{"compound": "As2Ga2InP", "space_group": "P3m1, trigonal", "system": "Se-on-P substitution (Se_P) (site 2 of 2), 1 in every 8 substituted", "method": "r2SCAN meta-GGA", "lattice constant a [Å]": 4.075, "lattice constant c [Å]": 20.08, "mean distance from the doped site to its 4 nearest neighbours [Å]": 2.610, "change in volume per atom [%]": 1.349}
{"compound": "stannite Cu2GeS4Zn", "space_group": "I-42m, tetragonal", "system": "Cl-on-S substitution (Cl_S), x_Cl = 3.12%", "method": "r2SCAN meta-GGA", "lattice constant a [Å]": 5.296, "lattice constant c [Å]": 10.65, "mean distance from the doped site to its 4 nearest neighbours [Å]": 2.529, "change in volume per atom [%]": 0.882}
{"compound": "SbSc4Te3", "space_group": "C2/m, monoclinic", "system": "Se-on-Te substitution (Se_Te) (site 1 of 2), 1 in every 18 substituted", "method": "r2SCAN meta-GGA", "lattice constant a [Å]": 8.312, "lattice constant b [Å]": 11.75, "lattice constant c [Å]": 4.149, "mean distance from the doped site to its 6 nearest neighbours [Å]": 2.793, "change in volume per atom [%]": -0.970}
{"compound": "FeHf6Ni", "space_group": "Fmmm, orthorhombic", "method": "GGA-PBEsol", "lattice constant a [Å]": 6.299, "lattice constant b [Å]": 6.300, "lattice constant c [Å]": 14.60, "density [g/cm³]": 13.59, "mean distance to the nearest neighbour [Å]": 2.797, "mean distance from Hf to its 4 nearest neighbours [Å]": 2.826}
{"compound": "Cu2GeS3", "space_group": "Imm2, orthorhombic", "measured": "Cu2GeS3 (high-temperature, F-43m): density = 4.45 g/cm³", "method": "r2SCAN meta-GGA", "lattice constant a [Å]": 3.748, "lattice constant b [Å]": 11.10, "lattice constant c [Å]": 5.277, "density [g/cm³]": 4.475, "mean distance to the nearest neighbour [Å]": 2.247, "shortest distance between two atoms [Å]": 2.211}
{"compound": "MgHg4Te5", "space_group": "Cm", "method": "r2SCAN meta-GGA", "lattice constant a [Å]": 8.033, "lattice constant b [Å]": 4.643, "lattice constant c [Å]": 19.06}
{"compound": "Ir2Si2Y", "space_group": "Cmme, orthorhombic", "method": "r2SCAN meta-GGA", "lattice constant a [Å]": 5.816, "lattice constant b [Å]": 5.820, "lattice constant c [Å]": 9.818}
{"compound": "Pd2Si2Y", "space_group": "I4/mmm, tetragonal", "system": "Pt-on-Pd substitution (Pt_Pd), x_Pt = 5.56%", "method": "r2SCAN meta-GGA", "lattice constant a [Å]": 4.136, "lattice constant c [Å]": 9.923, "mean distance from the doped site to its 4 nearest neighbours [Å]": 2.447, "change in volume per atom [%]": 0.050}
{"compound": "Ni2Si2Zr", "space_group": "I4/mmm, tetragonal", "system": "vanadium-on-Si substitution, 1 in every 10 substituted", "method": "r2SCAN meta-GGA", "lattice constant a [Å]": 3.743, "lattice constant c [Å]": 9.778, "mean distance from the doped site to its 5 nearest neighbours [Å]": 2.289, "change in volume per atom [%]": 1.030}
{"compound": "AsClSr2", "space_group": "R-3m, rhombohedral", "method": "HSE06 hybrid DFT", "lattice constant a [Å]": 4.516, "lattice constant c [Å]": 21.48, "density [g/cm³]": 3.751, "mean distance to the nearest neighbour [Å]": 3.109, "shortest distance between two atoms [Å]": 3.051}
{"compound": "beta-GaS", "space_group": "P6_3/mmc, hexagonal", "system": "vanadium-on-S substitution, 1 in every 16 substituted", "method": "r²SCAN+rVV10", "lattice constant a [Å]": 3.578, "lattice constant c [Å]": 15.07, "mean distance from the doped site to its 3 nearest neighbours [Å]": 2.700, "change in volume per atom [%]": -2.956}
{"compound": "AlO6Y3", "space_group": "Cmc2_1, orthorhombic", "method": "HSE06 hybrid DFT", "lattice constant a [Å]": 8.805, "lattice constant b [Å]": 11.04, "lattice constant c [Å]": 5.341}
{"compound": "GeMn2", "space_group": "P6_3/mmc, hexagonal", "system": "As-on-Ge substitution (As_Ge), x_As = 8.33%", "method": "GGA-PBEsol", "lattice constant a [Å]": 4.105, "lattice constant c [Å]": 4.974, "mean distance from the doped site to its 11 nearest neighbours [Å]": 2.548, "change in volume per atom [%]": -0.270}
{"compound": "FHLa2Se2", "space_group": "P-6m2, hexagonal", "system": "Cd-on-La substitution (Cd_La) (next to 3 H), 1 in every 8 substituted", "method": "r2SCAN meta-GGA", "lattice constant a [Å]": 4.166, "lattice constant c [Å]": 8.174, "mean distance from the doped site to its 3 nearest neighbours [Å]": 2.057, "change in volume per atom [%]": -0.470}
{"compound": "S4Se3Zn7", "space_group": "R3, rhombohedral", "system": "I-on-Se substitution (I_Se), 1 in every 6 substituted", "method": "r2SCAN meta-GGA", "lattice constant a [Å]": 10.46, "lattice constant c [Å]": 9.638, "mean distance from the doped site to its 4 nearest neighbours [Å]": 2.801, "change in volume per atom [%]": 4.152}
{"compound": "Ba2O6TiZr", "space_group": "P4mm, tetragonal", "method": "r2SCAN meta-GGA", "lattice constant a [Å]": 5.764, "lattice constant c [Å]": 4.200}